compound  space group  case  experimental value  theory  remark  result
CaMgAgGa  F-43m  (110) surface, 7.3 Å film  -  LDA  -  work function 3.71 eV
SnRh3Sr2  R-3m, no. 166  V(Rh) (q = 0), calculated in a cell of 24 atoms  -  r2SCAN  -  density of states within about 0.4 eV of the Fermi level 0.561 states/eV per atom
In2Ti6N  P-3m1, no. 164  (10-10) surface, film thickness 5.1 Å  -  PBEsol  -  work function 4.16 eV
orthorhombic CuSrO2  -  Al(Cu), on 1 of 8 sublattice sites  -  PBEsol  -  density of states within about 0.4 eV of the Fermi level 0.222 states/eV per atom
CaPdCuGa  R3m  neutral Ca-on-Pd antisite, 32-atom cell, from the pure elements  -  PBEsol  -  defect formation energy 1.39 eV
MgY2Au  P4/mmm  (110) surface, 5.2 Å film  -  r2SCAN  -  mean distance to the nearest neighbour 2.962 Å; distance between the film's outermost nuclei 2.563 Å; shortest distance between two atoms 2.878 Å
AgRhF4  C2/c  neutral Ag vacancy, 24-atom cell, from the pure elements  -  r²SCAN+D3(BJ)  -  defect formation energy 1.12 eV
Sc6PAs5  C2/m, no. 12  Te(As) (site 3 of 3), on 1 of 20 sublattice sites  -  r2SCAN  -  density of states within about 0.4 eV of the Fermi level 0.129 states/eV per atom
AlPd2  Pnma, no. 62  -  -  v2-sregTM  -  density of states within about 0.4 eV of the Fermi level 0.370 states/eV per atom
Cu4Pt5Co  P4/mmm, no. 123  -  -  PBEsol  -  lattice constant a 2.720 Å; lattice constant c 17.84 Å; density 16.20 g/cm³; mean distance to the nearest neighbour 2.615 Å; shortest distance between two atoms 2.597 Å
RbZn2BO3Cl2  R32  -  -  SevenNet-l3i5 (machine-learned potential)  -  energy of formation -1.87 eV per atom
Nb3AsP2  Fdd2, no. 43  (100) surface, film thickness 3.6 Å  -  r2SCAN  -  ionization potential 4.50 eV
IrB2 (iridium diboride)  Pmmn, no. 59  (001) surface, film thickness 8.0 Å  -  PBEsol  -  density of states within about 0.2 eV of the Fermi level 0.402 states/eV per atom
GaYO3  C2/c, no. 15  V(O) (q = 0) (site 1 of 3), 40 atoms per supercell, pure elements as reference  -  LDA  doubtful: it includes the strain energy of another functional's geometry  defect formation energy 5.49 eV
Cs3TeO4F  P-43m, no. 215  Cl(O), on 1 of 16 sublattice sites  -  PBEsol  -  net spin moment of the cell 1 μB; largest spin moment on one atom 0.224 μB
Al2Hf3  P42/mnm, no. 136  (100) surface, film thickness 7.5 Å  -  HISS  -  calculated band gap 0.00 eV
Ir4ZrMg3  Im-3m, no. 229  Ir(Zr) (q = 0), calculated in a cell of 32 atoms  -  r2SCAN  -  mean outward shift of the defect site's first shell of neighbours -0.038 Å; largest shift of a host atom 0.038 Å
IrFe7  I4/mmm, no. 139  (100) surface, film thickness 6.0 Å  -  r²SCAN+rVV10  -  net moment 2.65 μB per atom
MgGeP2 (magnesium germanium diphosphide)  I-42d, no. 122  -  MgGeP2 (sphalerite, F-43m): band gap = 2.0 eV  mBEEF  -  calculated widest gap near the Fermi level 2.042 eV; calculated gap between filled and empty levels 2.042 eV
CrMn3S6  R-3  -  -  r2SCAN  -  density of states within about 0.4 eV of the Fermi level 0.452 states/eV per atom; spin polarisation near the Fermi level 47.71 %; largest spin moment on one atom 3.541 μB
SnAu3Sb2  I4/mmm, no. 139  -  -  HSE06  -  density of states within about 0.4 eV of the Fermi level 0.374 states/eV per atom
PtLi8O6  R-3, no. 148  N(O), N doping level: 16.7%  -  HSE06  -  lattice constant a 5.432 Å; lattice constant c 14.93 Å; mean distance from the doped site to its 7 nearest neighbours 2.087 Å; change in volume per atom 2.266 %
GaAuSe2  I-42m, no. 121  (101) surface, film thickness 10.3 Å  -  WC  -  calculated smallest direct gap 1.644 eV
SnPd2Ti2  R-3m, no. 166  (10-11) surface, film thickness 3.7 Å  -  r2SCAN  -  mean distance to the nearest neighbour 2.471 Å; distance between the film's outermost nuclei 2.618 Å; shortest distance between two atoms 2.385 Å